Calculated properties

compound; space group; case; measured; functional; result
Hf3Si; #82; -; -; r²SCAN; "D_calc 11.79 g/cm³; energy relative to competing phases 54 meV/atom; cohesive energy (E_coh) 6.48 eV/atom; N(EF) 0.92 per eV per atom"
InCuGe2P4; #121; -; -; r2SCAN+rVV10; "D_calc 4.55 g/cm³; energy relative to competing phases 39 meV/atom; cohesive energy (E_coh) 3.79 eV/atom; N(EF) 0.02 per eV per atom"
Ni4AlPSe4; P-3m1; -; -; r2SCAN+rVV10; "D_calc 5.80 g/cm³; energy relative to competing phases 38 meV/atom; cohesive energy (E_coh) 4.31 eV/atom"
NiBe4O5; #31; -; -; r2SCAN+U; "D_calc 3.93 g/cm³; energy relative to competing phases 46 meV/atom"
β-PdH; -; -; cohesive energy = 3.29 eV per atom; r2SCAN+rVV10; "D_calc 10.47 g/cm³; energy relative to competing phases 38 meV/atom; cohesive energy (E_coh) 3.47 eV/atom; N(EF) 0.22 per eV per atom"
TiPb2O6; #60; -; -; r2SCAN+rVV10; "D_calc 8.39 g/cm³; energy relative to competing phases 2 meV/atom; cohesive energy (E_coh) 4.95 eV/atom"
Os2Si; #12; -; -; r²SCAN; "D_calc 16.99 g/cm³; energy relative to competing phases 61 meV/atom; cohesive energy (E_coh) 7.16 eV/atom; N(EF) 0.43 per eV per atom"
BaMnCoGa2P; P4/nmm; -; -; r²SCAN; "D_calc 5.75 g/cm³; energy relative to competing phases 125 meV/atom; cohesive energy (E_coh) 3.70 eV/atom; N(EF) 0.29 per eV per atom"
KPbP; R3m; no spin; -; r2SCAN+rVV10; "D_calc 4.99 g/cm³; cohesive energy (E_coh) 2.91 eV/atom"
Fe2O3; #2; -; Fe2O3 (α (hematite), R-3c): density = 5.26 g/cm³; r2SCAN+U; "D_calc 4.84 g/cm³; energy relative to competing phases 37 meV/atom"
SnGa4AgSb3; #215; -; -; r2SCAN+rVV10; "D_calc 6.01 g/cm³; energy relative to competing phases 114 meV/atom; cohesive energy (E_coh) 3.04 eV/atom; N(EF) 0.10 per eV per atom"
Al9Ga6PtSc16; #225; -; -; r²SCAN; "D_calc 4.33 g/cm³; energy relative to competing phases 82 meV/atom; cohesive energy (E_coh) 4.30 eV/atom; N(EF) 0.35 per eV per atom"
MoNi2O5; #2; -; -; r2SCAN+U; "D_calc 5.21 g/cm³; energy relative to competing phases 62 meV/atom"
Er2Al3N5; Cmc21; -; -; r²SCAN; "D_calc 6.36 g/cm³; energy relative to competing phases 147 meV/atom"
Pd6Ni2Te; #12; -; -; r²SCAN; "D_calc 10.94 g/cm³; cohesive energy (E_coh) 4.10 eV/atom; N(EF) 0.595 per eV per atom"
V2GaInO6; #12; -; -; r2SCAN+U; "D_calc 5.56 g/cm³; energy relative to competing phases 12 meV/atom"
Pt3S2; #58; -; -; GGA-PBEsol; "D_calc 13.12 g/cm³; N(EF) 0.41 per eV per atom"
ScZnO; #129; -; -; r²SCAN; "D_calc 4.42 g/cm³; energy relative to competing phases 195 meV/atom; cohesive energy (E_coh) 4.89 eV/atom; N(EF) 0.32 per eV per atom"
Hf2AgBO6; #14; -; -; r²SCAN; "D_calc 8.12 g/cm³; energy relative to competing phases 30 meV/atom; cohesive energy (E_coh) 6.81 eV/atom"
Bi8Te7; #12; -; -; r2SCAN+rVV10; "D_calc 8.13 g/cm³; cohesive energy (E_coh) 2.73 eV/atom; N(EF) 0.045 per eV per atom"
Cu3BiFr2F11; #8; -; -; r2SCAN+U; "D_calc 5.87 g/cm³; energy relative to competing phases 36 meV/atom"
Ti8C2N3; #12; -; -; r²SCAN; "D_calc 4.84 g/cm³; energy relative to competing phases 30 meV/atom; cohesive energy (E_coh) 6.48 eV/atom; N(EF) 0.51 per eV per atom"
Ta2ZnO5; #14; -; -; r²SCAN; "D_calc 8.26 g/cm³; energy relative to competing phases 68 meV/atom; cohesive energy (E_coh) 6.58 eV/atom; N(EF) 0.22 per eV per atom"
YCu3Sb2; P-3m1; no spin; -; r2SCAN+rVV10; "D_calc 7.71 g/cm³; cohesive energy (E_coh) 4.09 eV/atom; N(EF) 0.085 per eV per atom"